We ran ωB97M-V//PBE0-D3(BJ) on gaseous NbI4 and found that its ground-state spin multiplicity, M = 2S + 1 is 2.

We ran HSE06 on r2SCAN geometries on an O atom (bonded to 2 In and 2 Ga; 2.61 Å from the defect) at an O vacancy holding one H (charge +1; as H on metal; the missing O was bonded to 3 In and 1 Ga; nearest metals In at 1.9 Å, In at 2.5 Å, In at 2.6 Å, Ga at 2.7 Å and Zn at 3.0 Å) in a-In–Ga–Zn–O with cation ratio In:Ga:Zn = 1:2:1 (remark: such values missed their lab check; a learned potential made the glass; includes a lasting rearrangement of the glass) and found that its ¹⁷O NMR quadrupolar coupling parameter C_Q is -1.24 MHz.

When the platinum interstitial in α-quartz SiO2 (charge -1, spin 1/2, about C1 symmetry, nucleus: O with 2 Si at 1.61 to 1.72 Å, 2.84 Å from the atom with the most spin) is calculated with DD-PBE0 on HSE06 geometries (remark: this charge is never the stable one), the ¹⁷O hyperfine coupling (Axx + Ayy + Azz)/3 is -27.2 MHz, the anisotropic part b of the ¹⁷O hyperfine interaction (A∥ = a_iso + 2b) is -7.97 MHz, the electric quadrupole interaction constant eQV_zz/h of O-17 is -4.41 MHz and the net spin within the atom's Voronoi cell is 0.048 electrons.

When the gas-phase reaction e + WCl2Br2 → WCl2Br + Br⁺ + 2e is calculated with PBE0-D3(BJ)//ωB97X-D3(BJ) (remark: not checked against measurements), the thermochemical reaction threshold ΔE(0 K) is 15.02 eV.

We ran r2SCAN+rVV10 on TiI4 on the bare NiAl(110) surface (1.08 intact molecules per nm²) (remark: at best metastable, as a reacted form is lower in r2SCAN+rVV10) and found that its surface deformation energy is 0.26 eV, its adsorbate distortion energy is 2.66 eV, its adsorbate-surface interaction energy relative to the deformed fragments is -5.08 eV, its E_ads,nl (nonlocal dispersion part of the adsorption energy) is -0.89 eV, its ΔZPE_ads is 0.00 eV and its top harmonic vibrational wavenumber of the adsorbate is 299 cm-1.

We ran RPBE//r2SCAN+rVV10 on the reaction Hf(OCH3)2* + F* + Si(CH3)3(OCH3)(g) → Hf(OCH3)3* + SiF(CH3)3(g) at a top Hf atom (originally bonded to 5 F and 1 O) on amorphous HfO2 with 6.7 F/nm² (lateral cell area of 1.19 nm²) (remark: not checked against measurements; one patch of a glass that a learned potential made; the surface is metastable, as it has a lower form) and found that its energy of reaction for ligand uptake is -0.35 eV.

We ran optB86b-vdW on a bilayer of H-MoSTe (Te-Mo-S from the bottom) on WSe2 in AbA BcB stacking (stacking listed bottom to top, anions in uppercase, layers strained to a common in-plane lattice constant) (remark: not checked against measurements) and found that its theoretical energy band gap is 0.94 eV.

When the aqueous Si(OH)3-OSiH3 + HCl reaction (Si–O cleavage, SiO2 cluster model) (3 extra explicit H2O, [preassociated etchant] = 1 M, associative mechanism) is calculated with DLPNO-CCSD(T)/CBS//B3LYP-D4 plus ωB97M-V/SMD solvation (remark: this method missed its lab check; the change with temperature is unreliable), the log₁₀(k_TST/s⁻¹) per bond (80 °C, [preassociated etchant] = 1 M) is -1.4.

When the gas-phase insertion TS for SiH2Cl2 + SiF2 → SiHCl2SiHF2 (singlet PES) is calculated with ωB97X-D3(BJ), the abs(ν_imag) is 418 cm-1 and the sum of Hirshfeld atomic charges Σq over the fragment from reactant 1 is -0.03 e.

We ran r2SCAN+rVV10 on the reaction SiH2(NEt2)2 → SiH(NEt2)2* + H* (SiH2(NEt2)2 = bis(diethylamino)silane) on clean Cu(111) (lateral cell area: 1.48 nm²) and found that its Si–H separation at the saddle point for the bond that breaks is 1.99 Å, its TS imaginary frequency (lower bound) is 587 cm-1 and its zero-point correction to the activation energy measured from the separated reactants is -0.11 eV.

When Ta on Ga's site in ZnInGaO4 [R3m] (ordered model, charge +2, no free-carrier scattering, 1e20 defects/cm³) is calculated with HSE06 (partly with r2SCAN force constants) + T-matrix and Boltzmann transport (remark: the same calculation in r2SCAN missed its lab check on dopants that give free carriers; the defect's scattering is probably a little low; the real, disordered material conducts heat much less well), the lattice thermal conductivity perpendicular to the c axis at room temperature is 22.2 W/mK and the lattice contribution to the thermal conductivity in the c direction at room temperature is 16.9 W/mK.

We ran r2SCAN-D4//ωB97X-D3(BJ) on gaseous SiH3(SMe) (name: (methanethiolato)silane) (remark: not checked against measurements) and found that its vertical ionization energy is 9.04 eV and its first adiabatic ionization energy is 8.79 eV.